Calculated properties

Q: What does HSE06 give for ordered Mg0.75Cd0.25Te [P-43m] (remark: doubtful: it includes the strain energy of another functional's geometry)?
A: The energy of mixing ΔE_mix (reference states: CdTe and MgTe, both in space group F-43m) is 0.938 meV per atom.

Task: estimate the r2SCAN-L result for ordered Mg0.25Cd0.75Te [P-43m].
Answer: energy of mixing ΔE_mix (reference states: CdTe and MgTe, both in space group F-43m) 1.412 meV per atom

Q: What does HSE06 give for ordered Mg0.5Cd0.5Te [P-4m2] (remark: doubtful: it includes the strain energy of another functional's geometry)?
A: The energy of mixing ΔE_mix (reference states: CdTe and MgTe, both in space group F-43m) is 1.439 meV per atom.